First-principles data

When a surface Ga atom (bonded to 5 O, and to O of the adsorbate; 1.8 Å below the adsorbate-free surface's top heavy atom) beside intact adsorbed MeOH on hydroxylated (010) face of beta-Ga2O3 bearing 5.8 terminal and 5.8 bridging OH groups per square nanometer (adsorbate coverage of 0.73 per nm²) is calculated with HSE06 ΔSCF on r2SCAN+rVV10 geometries (remark: its lab check passed, but had no case like this; its calibration, in a metal, may not carry over), the Ga 2p3/2 core-level binding energy (CLBE, from the surface's pre-adsorption vacuum level, aligned to one measured peak) is 1122.75 eV.